DFT results

| compound | symmetry | experiment | method | remark | result |
|---|---|---|---|---|---|
| CsPbInBr$_6$ | P312, no. 149 | - | SevenNet-l3i5 (machine-learned potential) | - | c$_{44}$ 3.89 GPa; max. Γ phonon freq. (computed cell) 151.8 1/cm; ν$_H$ 0.312; polycrystalline longitudinal elastic wave velocity v$_l$ 1.794 km/s; v$_t$ (polycrystal) 0.939 km/s; Debye temperature derived from elastic moduli 88.02 K |
| Ba$_4$Ir$_2$O$_9$ | P-3m1, no. 164 | - | MACE-MPA-0 (machine-learned potential) | - | c$_{44}$ 44.71 GPa; ν$_H$ 0.267; polycrystalline longitudinal elastic wave velocity v$_l$ 4.284 km/s; v$_t$ (polycrystal) 2.415 km/s; Debye temperature derived from elastic moduli 311.3 K |
| ZrAgAl | P-6m2, no. 187 | - | SevenNet-0 (machine-learned potential) | doubtful: it relaxed to a cell whose proportions differ from the given one's by over 8% | c$_{44}$ 37.18 GPa; ν$_H$ 0.365; polycrystalline longitudinal elastic wave velocity v$_l$ 4.642 km/s; v$_t$ (polycrystal) 2.142 km/s; Debye temperature derived from elastic moduli 269.1 K |
| AgSO$_4$ | I-4, no. 82 | - | MACE-MPA-0 (machine-learned potential) | doubtful: it relaxed to a cell whose proportions differ from the given one's by over 8% | c$_{44}$ 11.81 GPa; ν$_H$ 0.209; polycrystalline longitudinal elastic wave velocity v$_l$ 2.967 km/s; v$_t$ (polycrystal) 1.799 km/s; Debye temperature derived from elastic moduli 236.2 K |
| SrMgAg$_2$In$_2$ | P-3m1, no. 164 | - | PET-OMat-S (machine-learned potential) | - | c$_{44}$ 13.06 GPa; ν$_H$ 0.324; polycrystalline longitudinal elastic wave velocity v$_l$ 3.231 km/s; v$_t$ (polycrystal) 1.649 km/s; Debye temperature derived from elastic moduli 186.9 K |
| Zr$_3$Ti$_3$Ge$_2$P | P-62m, no. 189 | - | PET-OMAD-S (machine-learned potential) | - | c$_{44}$ 90.44 GPa; ν$_H$ 0.259; polycrystalline longitudinal elastic wave velocity v$_l$ 5.881 km/s; v$_t$ (polycrystal) 3.353 km/s; Debye temperature derived from elastic moduli 430.5 K |
| InAlSe2 | R3m | - | PET-OMat-S (machine-learned potential) | - | c$_{44}$ 19.08 GPa; ν$_H$ 0.281; polycrystalline longitudinal elastic wave velocity v$_l$ 3.839 km/s; v$_t$ (polycrystal) 2.120 km/s; Debye temperature derived from elastic moduli 244.2 K |
| Hf$_2$Ti$_2$VN$_5$ | R-3m, no. 166 | - | MACE-MPA-0 (machine-learned potential) | - | c$_{44}$ 153.7 GPa; ν$_H$ 0.278 |
| Ni$_3$AlTe$_4$ | I-42m, no. 121 | - | PET-OMat-S (machine-learned potential) | - | c$_{44}$ 13.20 GPa; max. Γ phonon freq. (computed cell) 282.8 1/cm; ν$_H$ 0.421; polycrystalline longitudinal elastic wave velocity v$_l$ 3.592 km/s; v$_t$ (polycrystal) 1.326 km/s; Debye temperature derived from elastic moduli 153.6 K |
| CaNbIr$_2$Al | I-4m2, no. 119 | - | SevenNet-0 (machine-learned potential) | - | c$_{44}$ 42.72 GPa; ν$_H$ 0.379; polycrystalline longitudinal elastic wave velocity v$_l$ 4.373 km/s; v$_t$ (polycrystal) 1.930 km/s; Debye temperature derived from elastic moduli 240.5 K |
| AgHg2GaS4 | I-42m | - | PET-OMat-S (machine-learned potential) | - | c$_{44}$ 25.04 GPa; max. Γ phonon freq. (computed cell) 308.5 1/cm; ν$_H$ 0.351; polycrystalline longitudinal elastic wave velocity v$_l$ 3.596 km/s; v$_t$ (polycrystal) 1.725 km/s; Debye temperature derived from elastic moduli 198.8 K |
| Mg2Al2Se3Te2 | P-3m1 | - | MACE-MPA-0+D3(BJ) (machine-learned potential) | - | c$_{44}$ 10.19 GPa; ν$_H$ 0.286 |
| CoNi$_4$Cu$_3$ | P3m1, no. 156 | - | EAM (force field) | - | c$_{44}$ 48.46 GPa; ν$_H$ 0.299 |
| PbSn2SSe2 | Fmmm | - | r²SCAN | - | c$_{44}$ 11.31 GPa; ν$_H$ 0.292; polycrystalline longitudinal elastic wave velocity v$_l$ 3.700 km/s; v$_t$ (polycrystal) 2.005 km/s; Debye temperature derived from elastic moduli 221.8 K |
| hexagonal Ti2PtAgAl2 | P-6m2 | - | PET-OMat-S (machine-learned potential) | - | c$_{44}$ 33.74 GPa; ν$_H$ 0.326; polycrystalline longitudinal elastic wave velocity v$_l$ 4.999 km/s; v$_t$ (polycrystal) 2.539 km/s; Debye temperature derived from elastic moduli 336.5 K |
| Zr$_3$Mn$_2$Au | P4/mmm, no. 123 | - | SevenNet-l3i5 (machine-learned potential) | - | c$_{44}$ 8.28 GPa; ν$_H$ 0.436 |
| MnCo$_2$Ga$_3$ | P4/mmm, no. 123 | - | PET-OMat-S (machine-learned potential) | - | c$_{44}$ 90.54 GPa; ν$_H$ 0.300; polycrystalline longitudinal elastic wave velocity v$_l$ 5.218 km/s; v$_t$ (polycrystal) 2.788 km/s; Debye temperature derived from elastic moduli 399.8 K |
| Ti$_4$CrN$_5$ | I4/mmm, no. 139 | - | MACE-MPA-0 (machine-learned potential) | not the ground state | c$_{44}$ 104.0 GPa; ν$_H$ 0.259; polycrystalline longitudinal elastic wave velocity v$_l$ 8.773 km/s; v$_t$ (polycrystal) 5.005 km/s; Debye temperature derived from elastic moduli 785.1 K |
| La$_6$AgGa | I4/mmm, no. 139 | - | PET-OMat-S (machine-learned potential) | - | c$_{44}$ 27.24 GPa; ν$_H$ 0.265; polycrystalline longitudinal elastic wave velocity v$_l$ 2.873 km/s; v$_t$ (polycrystal) 1.624 km/s; Debye temperature derived from elastic moduli 169.3 K |
| chalcopyrite ZnGeAs2 | I-42d | transverse speed of sound = 2.73 km/s, Debye temperature = 263 K (from elastic constants) | r²SCAN | - | c$_{44}$ 57.80 GPa; ν$_H$ 0.240; polycrystalline longitudinal elastic wave velocity v$_l$ 4.955 km/s; v$_t$ (polycrystal) 2.897 km/s; Debye temperature derived from elastic moduli 339.0 K |
| Sr$_2$MgAu | P4/mmm, no. 123 | - | PET-OMat-S (machine-learned potential) | - | c$_{44}$ 16.51 GPa; ν$_H$ 0.311; polycrystalline longitudinal elastic wave velocity v$_l$ 2.827 km/s; v$_t$ (polycrystal) 1.482 km/s; Debye temperature derived from elastic moduli 154.8 K |
| HgZn$_2$Se$_2$Te | P3m1, no. 156 | - | GGA-PBEsol | - | c$_{44}$ 18.62 GPa; ν$_H$ 0.330; polycrystalline longitudinal elastic wave velocity v$_l$ 3.545 km/s; v$_t$ (polycrystal) 1.787 km/s; Debye temperature derived from elastic moduli 200.8 K |
| Zn$_4$Al$_3$ | P6$_3$/m, no. 176 | - | SevenNet-l3i5 (machine-learned potential) | - | c$_{44}$ 9.71 GPa; ν$_H$ 0.426; polycrystalline longitudinal elastic wave velocity v$_l$ 4.138 km/s; v$_t$ (polycrystal) 1.488 km/s; Debye temperature derived from elastic moduli 199.3 K |
| V$_2$Pd | P4/nmm, no. 129 | - | PET-OMat-S (machine-learned potential) | - | c$_{44}$ 48.01 GPa; ν$_H$ 0.382; polycrystalline longitudinal elastic wave velocity v$_l$ 5.332 km/s; v$_t$ (polycrystal) 2.333 km/s; Debye temperature derived from elastic moduli 324.8 K |